{"compound": "alpha-AlF3", "space_group": "R-3c", "system": "Au on Al's site", "method": "DD-RSH-CAM", "remark": "this charge state isn't settled", "d_min(Au–F), q = +2 [angstrom]": 1.84, "off-center displacement of Au (charge state +2) [angstrom]": 0.01, "d_min(Au–F), q = +1 [angstrom]": 1.86, "off-center displacement of Au (charge state +1) [angstrom]": 0.00, "d_min(Au–F), q = 0 [angstrom]": 2.01, "off-center displacement of Au (charge state 0) [angstrom]": 0.00}